Calculated properties

Task: estimate the LAK on r2SCAN geometries result for a Ga atom (bonded to 4 O; 3.93 Å from the defect) at an O vacancy holding one H (charge -1; as H on metal; the missing O was bonded to 2 Ga and 1 Zn; nearest metals Ga at 1.5 Å, Ga at 1.6 Å, Zn at 2.0 Å, Ga at 3.5 Å and Zn at 3.5 Å) in a-InGaZnO (In:Ga:Zn = 1:3:2) (remark: such values missed their lab check; a learned potential made the glass; metals trap two of the electrons, and in HSE06 such forms are almost never as stable as charge +1).
Answer: ⁷¹Ga quadrupole coupling constant (C_Q) 21.1 MHz

Task: estimate the HISS result for the (S_O–Sn_Si) defect complex in α-quartz SiO2 (space group P3221) (net spin 1 μB at charge +1 and 0 μB at charge 0) (remark: this method missed its lab check).
Answer: (+/0) defect level above the top of the valence band 1.98 eV and (+/0) defect level below the bottom of the conduction band 7.00 eV

Q: What does RPBE//r2SCAN+rVV10 give for the reaction ZrH4* → Zr vacancy + ZrH4(g) at a top Zr atom (originally bonded to 6 F) on β-ZrF4(-111) slab (1.80 nm² cell) (remark: not checked against measurements)?
A: The desorption energy (E_des) of the etch product is 3.07 eV.

Q: What does HSE06 give for Pt on Ti's site in rutile TiO2 (space group P42/mnm) (net spin 1 μB at charge -1 and 0 μB at charge -2) (remark: the spin is unsure; depends on the cell's size)?
A: The mass-weighted displacement ΔQ between charge states -1 and -2 is 0.99 amu^½ Å and the peak atomic displacement for the -1/-2 charge-state pair is 0.04 Å.

Task: estimate the harmonic transition-state theory on r2SCAN+rVV10//rev-vdW-DF2 result for the reaction MoO2(acac)2* → MoO(acac)2* + O* on Mo(110) precovered with 9.1 O per nm² (1.75 nm² cell, acac: acetylacetonate) (remark: the same calculation in rev-vdW-DF2 missed its lab check on clean surfaces' barriers; the saddle is mainly another motion than the bond's breaking; may be too fast, as any rise to the separated fragments isn't counted).
Answer: log10 of the rate constant of the forward reaction in s⁻¹ at 200 °C 8.3, log10 of the rate constant of the forward reaction in s⁻¹ at 300 °C 9.1, log10 of the rate constant of the forward reaction in s⁻¹ at 400 °C 9.7 and log10 of the reactive uptake coefficient at 300 °C, excluding site blocking by the layer 0.0

Q: What does r2SCAN+rVV10 give for a single Ni atom adsorbed on the Ru(0001) surface at a biaxial tensile strain of 1.5% (remark: this method missed its lab check on metal adatoms)?
A: The energy change on adsorbing an isolated atom on the surface (negative if bound) is -4.130 eV.

Task: estimate the binary-encounter-Bethe (BEB) theory on G0W0 levels//ωB97X-D3(BJ) result for gaseous Pd(MeCp)(allyl) (name: (allyl)(methylcyclopentadienyl)palladium) (remark: not checked against measurements).
Answer: total ionization cross section at an incident electron energy of 50 eV 29.6 Å², total ionization cross section at an incident electron energy of 70 eV 31.0 Å², total ionization cross section at an incident electron energy of 100 eV 30.0 Å², total ionization cross section at an incident electron energy of 200 eV 23.8 Å², total ionization cross section at an incident electron energy of 500 eV 14.0 Å² and total ionization cross section at an incident electron energy of 1000 eV 8.49 Å²

Task: estimate the PBEsol result for perovskite BaTiO3:Na,Ta (2 Na_Ba + 2 Ta_Ti per 8 f.u.) (one quasi-random cell, stress-free, space group Cm, pseudocubic axes a ≤ b ≤ c, single domain at 0 K and fixed strain) (remark: the same calculation in r2SCAN+rVV10 missed its lab check; the cell is polar, so this may be a frozen ferroelectric's response).
Answer: orientationally averaged static dielectric constant 71.1, static κ along the a axis 85.3, b-axis static dielectric constant 85.3 and static relative permittivity along the c axis 42.8

Q: What does RPBE at r2SCAN's lattice give for the (As_B–H_i) defect complex in cubic BAs (charge +1, C3v symmetry) (remark: the cell may be too small)?
A: The H–As bond length at the defect (64-site supercell, single k-point) is 1.564 Å.

Task: estimate the r²SCAN result for an O atom (bonded to 1 In, 1 Ga and 2 Zn; 2.91 Å from the defect) at interstitial H (charge -1; as a hydroxyl; nearest metals Zn at 2.4 Å, Zn at 2.5 Å, In at 2.6 Å, Ga at 2.9 Å and Ga at 3.3 Å) in a-InGaZnO (In:Ga:Zn = 2:3:1) (remark: not checked against measurements; a learned potential made the glass; metals trap two of the electrons, and in HSE06 such forms are almost never as stable as charge +1; includes a lasting rearrangement of the glass; without the cell's charged background, about 0.2 eV higher per unit of positive charge; with the core hole its sign may differ).
Answer: O 1s XPS binding energy shift (initial-state approximation) referenced to the mean of all O sites in the defect-free film 0.17 eV and O 1s BE shift (initial state only, same atom, defective minus pristine) -0.35 eV

Q: What does r2SCAN+rVV10 give for a free-standing (101) slab of tetragonal (P42/nmc) ZrO2 with 6 cation layers (indexed on a 3.6 × 3.6 × 5.2 Å cell, bare, doped with 1 N for O and 1 F for O per 45 Å² cell, dopants in the second cation layer) (remark: not checked against measurements)?
A: The energy of solution of N from HF and NH3, releasing H2O is 1.744 eV per N and the dopant-induced shift in the vacuum-level step ΔE_vac (dopant side minus far side) is -0.57 eV.

Q: What does LAK on r2SCAN geometries give for an H atom (neighbours Ga at 1.58 Å (which has 4 O); nearest O at 2.54 and 2.54 Å) at an O vacancy holding two H (charge 0; as two H on metals; the missing O was bonded to 2 In and 1 Ga; nearest metals Ga at 1.9 Å, Ga at 2.7 Å, In at 2.9 Å, Ga at 3.2 Å and In at 3.3 Å) in amorphous In-Ga mixed oxide with a molar In-to-Ga ratio of 1:2 (remark: such values missed their lab check, which had only other elements; a learned potential made the glass)?
A: The ²H C_Q is 0.083 MHz and the quadrupolar asymmetry parameter η_Q is 0.02.

Q: What does rev-vdW-DF2 give for the bond scission of adsorbed SiH2(CH3)2 that gives SiH(CH3)2* and H* on platinum (111) (remark: this method missed its lab check; it probably has a faster way to split; no saddle was found on the path; a reactant or product has no intact minimum)?
A: The E_a,app along the proposed path (gas-phase reactant as reference) is -0.39 eV.

Task: estimate the HSE06-D3(BJ)//r2SCAN+rVV10 result for the etch step (*N)SiF3 + HCl(g) → *NH + SiClF3(g) (HCl breaking the last Si-N back bond; once the site has reacted with 2 HF) on amorphous Si3N4 substrate covered with NH2 at 4.3 per nm² and NH at 4.3 per nm² (at the Si that starts bonded to F at 1.57, F at 1.58, F at 1.59 and N at 1.68 Å, whose 1.68 Å bond breaks, 1.16 nm² cell) (remark: not checked against measurements; one patch of a glass that a learned potential made; one site of one small amorphous model; the reference surface relaxed to a lower form; the surface is metastable, as it has a lower form).
Answer: ΔE_r for the most favorable site identified (isolated reactants → isolated products) -0.19 eV

Task: estimate the HSE06-D3(BJ)//r2SCAN+rVV10 with a ωB97M-V cluster correction result for the etch step (*Ge)SiCl3 + Cl(g) → *Ge• + SiCl4(g) (Cl• breaking the last Si-Ge back bond, from the Si side; once the site has reacted with 2 Cl2) on Si0.5Ge0.5(100)-2×1 capped with one Cl per dimer atom (at a site where one Si atom starts bonded to Cl at 2.07, Cl at 2.07, Cl at 2.09, Cl at 2.68, Ge at 2.55 Å, 1.22 nm² cell) (remark: r2SCAN+rVV10 missed its lab check on barriers; includes the strain of a crowded layer; one random arrangement of the alloy; semilocal DFT tends to lower or remove radicals' barriers; without the halogen atom's spin-orbit coupling).
Answer: transition-state energy vs. reactants at infinite separation 0.43 eV

Q: What does HSE06 give for the point defect Sr_Ge in Ge-I (charge -2, Sr relaxed off the site, like an interstitial beside a vacancy) (remark: its small supercell probably lowers the symmetry; from a small supercell, whose images affect the defect strongly; rough, as an atom is too loosely held to be harmonic)?
A: The Sr self-force constant along the softest principal axis is 3.1 eV/Å², the middle eigenvalue of the on-site force-constant matrix of Sr is 3.7 eV/Å² and the Sr self-force constant along the stiffest principal axis is 11.1 eV/Å².

Q: What does PBEsol give for Sc,P-codoped polar orthorhombic Hf0.5Zr0.5O2 (Pca2₁) with 9.38% Sc and 9.38% P on the cation sites (stress-free, one quasi-random Hf13Zr13Sc3P3O64 cell) (remark: not checked against measurements)?
A: The calculated band-gap energy (counting any defect levels) is 3.80 eV.

Q: What does r2SCAN-D4/SMD//B3LYP-D4 give for the Si(OH)3-NH2 + HF reaction in water (Si–N bond breaking, silicon nitride cluster model) (2 further explicit waters, etchant at 1 mol/L, associative path) (remark: this method missed its lab check; the change with temperature is unreliable; ωB97M-V's Si-N barriers are far below those from measured etch rates)?
A: The lg(k/s⁻¹) per bond from Eyring theory at 80 °C and c(etchant) = 1 mol/L is 9.4.

Task: estimate the HSE06 result for the point defect Ag_Ga in beta-Ga2O3 (charge +1, spin 1/2, on the Ga site with 6 O at a mean 2.00 Å, about C1 symmetry, nucleus: Ga with 6 O at 1.91 to 2.13 Å, 1.95 Å from the atom with the most spin).
Answer: ⁶⁹Ga quadrupolar coupling constant C_Q 8.35 MHz, electric field gradient asymmetry parameter 0.09, N↑ − N↓ in the atom's Voronoi cell -0.002 electrons, PAW-sphere s spin population of the atom -0.002 electrons, N_p↑ − N_p↓ in the atom's PAW sphere -0.002 electrons and atomic d spin population ρ_d (PAW sphere) 0.001 electrons

Task: estimate the r²SCAN result for InN (P63mc) with Si on 6.25% of the In sites (2.0×10²¹ cm⁻³) (periodic array of neutral dopants, at the undoped r2SCAN lattice) (remark: not checked against measurements).
Answer: SOC correction to E_F − E_C in a rigid-band model of the pristine host at equal electron density -0.002 eV

Q: What does r2SCAN+rVV10 give for Cl-covered GaN(10-10) at a coverage of 6.1 Cl atoms/nm², starting from the clean surface (0.99 nm² cell) (remark: a rebuilt layer, which a real surface needn't reach)?
A: The Bader charge before modification (mean), lifted surface Ga bonded to 2 added Cl is 1.55 e and the average Bader atomic charge after the modification, for lifted surface Ga bonded to 2 of the added Cl is 1.65 e.

Q: What does HSE06 give for the (La_Hf–Y_Hf) defect complex in ferroelectric orthorhombic HfO2 (charge -1, spin 1/2, about C1 symmetry, nucleus: O with 3 Hf at 2.11 to 2.24 Å and 1 La at 2.43 Å, 4.59 Å from the atom with the most spin) (remark: this charge is never the stable one; the electron may be partly the host's own)?
A: The principal component of A(¹⁷O) with the smallest absolute value is -0.87 MHz, the principal component of A(¹⁷O) with the second-largest magnitude is -0.90 MHz, the ¹⁷O principal hyperfine coupling constant (largest in magnitude) is -8.68 MHz and the core contribution to the ¹⁷O Fermi contact term is 2.15 MHz.

Q: What does optB86b-vdW on r2SCAN geometries give for the point defect Mn_Ti in TiSi2 (space group Cmcm) (remark: not checked against measurements)?
A: The Mn impurity formation energy, referenced to bulk Mn and bulk Ti is 2.07 eV.

Task: estimate the harmonic transition-state theory on RPBE//rev-vdW-DF2 result for MoO2Br2* dissociation into MoOBr2* and O* on Si-terminated Mo3Si(110) with 5.9 preadsorbed I atoms per nm² (1.35 nm² cell) (remark: the layer rearranges into a higher form than its reference, and a lower one may exist; may be too fast, as any rise to the separated fragments isn't counted).
Answer: log10 of the reactive uptake coefficient at 300 °C, excluding site blocking by the layer -25.6

Task: estimate the DD-r2SCAN result for the point defect Zn_Hf in HfZrO4 (space group Pc) (net spin 1 μB at charge -1 and 0 μB at charge -2) (remark: one charge is never the lowest (negative U); such values missed their lab check).
Answer: ΔE_rel at q = -1, initial geometry q = -2 1.19 eV, dimensionless Huang–Rhys coupling constant S for the defect relaxing in charge state -1 from its charge -2 geometry 34, 1D effective phonon energy ħΩ, charge -1, -1/-2 CCD 30 meV, ΔE_rel at q = -2, initial geometry q = -1 1.45 eV, dimensionless Huang–Rhys coupling constant S for the defect relaxing in charge state -2 from its charge -1 geometry 38 and 1D effective phonon energy ħΩ, charge -2, -1/-2 CCD 34 meV

Q: What does r²SCAN give for an O atom (bonded to 4 In; 3.12 Å from the defect) at an O vacancy with one H 3.2 Å away (charge -1; as H on metal; the missing O was bonded to 1 In and 2 Ga; the metals nearest to the vacant site are In at 1.7 Å, Ga at 1.7 Å, Ga at 2.2 Å, Ga at 2.6 Å and Ga at 3.5 Å) in amorphous In-Ga mixed oxide with a molar In-to-Ga ratio of 1:1 (remark: such values missed their lab check; a learned potential made the glass; metals trap two of the electrons, and in HSE06 such forms are almost never as stable as charge +1; includes a lasting rearrangement of the glass; the sign means little, as η is near 1)?
A: The C_Q(¹⁷O) is 1.12 MHz and the quadrupolar asymmetry parameter η_Q is 0.97.

Q: What does r2SCAN-D4/SMD//B3LYP-D4 give for the aqueous cleavage of the Si-Sb bond of SiH2(OH)-SbH2 (a cluster model of antimony-doped silicon) by F⁻ with NH4⁺ (3 further explicit waters, etchant at 1 mol/L, its parts already together, associative path) (remark: this method missed its lab check; the vibrations don't confirm a saddle)?
A: The Gibbs energy of activation at 25 °C taken as the largest increase from the reactants or any preceding minimum is 40.9 kJ/mol and the log10(k_Eyring/s⁻¹) per bond at 25 °C with 1 mol/L pre-associated etchant is 5.6.

Q: What does r2SCAN with HSE06 band edges give for the point defect Co_i in rhombohedral BaTiO3 (remark: a lower state may be missing)?
A: The E_ZPL (electron capture, initial charge +3) is 2.08 eV, the Franck–Condon relaxation energy on electron trapping by the +3 charge state is 0.71 eV, the mean energy of the phonons coupled to electron capture by a center of charge +3 is 67 meV, the lower bound on the Huang–Rhys factor S for electron capture in charge state +3 is 10.6, the classical energy barrier to non-radiative electron capture by the defect in charge state +3 is 0.66 eV and the luminescence band width at room temperature for capture of an electron by the defect with charge +3 is 0.55 eV.

Task: estimate the r2SCAN+rVV10 result for one CO2 molecule in borosilicate glass with an atomic ratio B:Si = 4:15 (modeled as Si30B8O72) (at one cell's bottleneck, in a ring of 9 Si, 1 B and 10 O atoms, centred 1.81 Å from the nearest atom of the undisturbed glass, closest contact C to O 2.49 Å, at the transition state) (remark: the glass is a bond-switching model).
Answer: 7th largest harmonic wavenumber of the guest species with the host immobilized 140 cm⁻¹ and 8th largest harmonic wavenumber of the guest species with the host immobilized 110 cm⁻¹

Q: What does r2SCAN+rVV10 give for a single Mn adatom on one-layer WS2 (remark: this method missed its lab check on barriers; functionals disagree on its spin)?
A: The minimum activation energy for surface diffusion by hopping is 0.142 eV.

Task: estimate the optB86b-vdW result for bilayer ZnBr2 on SnS2 (CdI2-type, parallel, AbC BcA) (sites lettered from the bottom, anions in capitals, strained to a common lattice) (remark: not checked against measurements).
Answer: valence band maximum with respect to the top-surface vacuum level -6.852 eV and E_C − E_vac,top -5.359 eV

Task: estimate the ωB97M-V//ωB97X-D3(BJ) result for an intermediate of the gas-phase reaction Hf(CH3)2Cp2 + Si(OH)3(Si(OH)3) → Hf(Si(OH)3)(CH3)Cp2 + Si(OH)3(CH3) (singlet, whose only reacting bonds are the old Si-Si and the new Si-C; second reactant: a molecular model of an oxygen vacancy, which is an Si-Si bond; surface modeled: silica) (remark: not checked against measurements).
Answer: enthalpy relative to the separated reactants at 298 K -86.4 kJ/mol